Ag4Sc4CdIn3Al4 [Immm] | GGA-PBEsol | calculated energy gap: 0.0 eV